With LAK on r2SCAN geometries, we obtain for an O atom (bonded to 2 Ga and 1 Zn at 1.87 to 1.94 Å) in a-InGaZnO₄ at a low density of 5.53 g/cm³ (sample 4, generated by quenching, no defect introduced) (remark: such values missed their lab check; a learned potential made the glass) a ¹⁷O quadrupolar coupling constant C_Q of 5.04 MHz.